r²SCAN predicts that a free-standing 0.42 nm diameter [111] nanowire of CoSi (P213) (10 atoms per repeat, as Co5Si5) (remark: partly reconstructed from the ideal cut; a lower magnetic state may have been missed; magnetic here, unlike the bulk, perhaps spuriously) has a N(E_F) of 0.400 states/(eV atom).

ωB97M-V//ωB97X-D3(BJ) gives gaseous TiCl4(NH3) (name: amminetetrachlorotitanium) a Cl 3p contribution to the hole orbital after ionisation without geometry relaxation of 98 % and an rms radius of the hole orbital for vertical ionization of 2.1 Å.